First-principles data

Calculations on a S_As center in orthorhombic K2SiAs2 (Ibam) (1 out of 12) with r2SCAN yield a calculated widest gap near the Fermi level of 1.310 eV and a calculated gap between filled and empty levels of 0.000 eV.
With PET-OMat-S (machine-learned potential), we obtain for monoclinic HfZrFe2Cu (Cc) a volume of 15.5 Å³ per atom.
Calculations on tetragonal V3Ga2 (P4/mbm) with r2SCAN+SOC yield a density of states within about 0.2 eV of the Fermi level of 0.502 states/eV per atom.
Calculations on rutile hafnium oxide with LDA (remark: doubtful: it includes the strain energy of another functional's geometry) yield an energy of formation of -3.82 eV per atom. Measurements on HfO2 (phase not stated) find a formation enthalpy of -266 kcal/mol (298 K).